Calculated properties

reduced-density amorphous InGaZnO4 (ρ = 5.24 g cm⁻³), O atom (bonded to 2 Ga and 1 Zn; 3.87 Å from the defect) at an O vacancy holding one H (charge -1; as H on metal; the missing O was bonded to 1 Ga and 2 Zn; nearest metals Zn at 1.6 Å, Ga at 1.7 Å, Zn at 2.1 Å, Zn at 2.8 Å and Zn at 3.7 Å) / LAK on r2SCAN geometries (remark: such values missed their lab check; a learned potential made the glass; it may ionize in a larger cell; metals trap two of the electrons, and in HSE06 such forms are almost never as stable as charge +1) / quadrupole coupling C_Q of ¹⁷O: -4.47 MHz